First-principles data

CuGaO4Zn2 (Pmn21, no. 31) was studied in GGA-PBEsol, where its magnetic moment equals 0.0 μB per atom. B3BeZr2 (P6/mmm, no. 191) was studied in r²SCAN, where its magnetic moment equals 0.0 μB per atom. Bi3Sc6Sr (P4mm, no. 99) was studied in r²SCAN (remark: the magnetic order is undecided), where its magnetic moment equals 0.0 μB per atom. In3O12Sn3Zr (R3, no. 146) was studied in r²SCAN, where its magnetic moment equals 0.0 μB per atom. Ba3ReN4Br (Pnma) was studied in r²SCAN+rVV10, where its magnetic moment equals 0.0 μB per atom. O2Pa2Sn (I4/mmm, no. 139) was studied in r²SCAN, where its magnetic moment equals 0.4 μB per atom. AlRu2Zn (Fm-3m, no. 225) was studied in r²SCAN (remark: the magnetic order is undecided), where its magnetic moment equals 0.3 μB per atom. Within r²SCAN, B3Lu (Amm2, no. 38) is found to have a magnetic moment of 0.0 μB per atom. Within r²SCAN, CGaTaW (P63mc, no. 186) is found to have a magnetic moment of 0.0 μB per atom. GeHf2Os3 (R-3m, no. 166) was studied in r²SCAN, where its magnetic moment equals 0.0 μB per atom. Sc6GaBi (P4/mmm) was studied in r²SCAN+rVV10, where its magnetic moment equals 0.7 μB per atom. Mg3NdPt2 (P6/mmm, no. 191) was studied in r²SCAN (remark: 4f moments left out), where its magnetic moment equals 0.0 μB per atom. Within GGA-PBEsol, LaRuSiO (P4/nmm) is found to have a magnetic moment of 0.0 μB per atom. Within r²SCAN, Nb9Zn3Ga2C4 (P-6m2) is found to have a magnetic moment of 0.0 μB per atom. Within r²SCAN, BePt2Ta (P4/mmm, no. 123) is found to have a magnetic moment of 0.0 μB per atom. Within r²SCAN+rVV10, PaTe (Pm-3m, no. 221) (remark: the magnetic order is undecided) is found to have a magnetic moment of 0.8 μB per atom. Within r²SCAN, Al26O43Ti6 (R-3, no. 148) is found to have a magnetic moment of 0.0 μB per atom. CsCl-type ReTi was studied in r²SCAN, where its magnetic moment equals 0.0 μB per atom. Hf2ReZn (Fm-3m, no. 225) was studied in r²SCAN, where its magnetic moment equals 0.0 μB per atom. Within r²SCAN, Ba3O6Ti (R3c, no. 161) is found to have a magnetic moment of 0.0 μB per atom. Mg4NaOs2Rh18Y13Zr2 (P4/mmm, no. 123) was studied in r²SCAN, where its magnetic moment equals 0.0 μB per atom. CDyRu2Si (Cmcm, no. 63) was studied in r²SCAN (remark: 4f moments left out), where its magnetic moment equals 0.0 μB per atom. In3SnO6 (R3) was studied in r²SCAN, where its magnetic moment equals 0.0 μB per atom. Within GGA-PBEsol, TiTa3V8B8C4 (Cmmm) is found to have a magnetic moment of 0.0 μB per atom. Within r²SCAN, HfO(OH)2 (P21/c) is found to have a magnetic moment of 0.0 μB per atom. Within r²SCAN, Co3PSi5 (P-3m1, no. 164) is found to have a magnetic moment of 0.0 μB per atom. MgPd2 (I4/mmm, no. 139) was studied in r²SCAN, where its magnetic moment equals 0.0 μB per atom. Within r²SCAN, Nb6AuIn (P4/mmm) is found to have a magnetic moment of 0.0 μB per atom. B2RuW3 (Fmm2, no. 42) was studied in r²SCAN, where its magnetic moment equals 0.0 μB per atom. TiW2C (P4/nmm) was studied in GGA-PBEsol, where its magnetic moment equals 0.0 μB per atom. Be2Cr (P63/mmc, no. 194) was studied in GGA-PBEsol, where its magnetic moment equals 0.0 μB per atom. Within r²SCAN, Al3Hf2YZr6 (P4mm, no. 99) is found to have a magnetic moment of 0.0 μB per atom.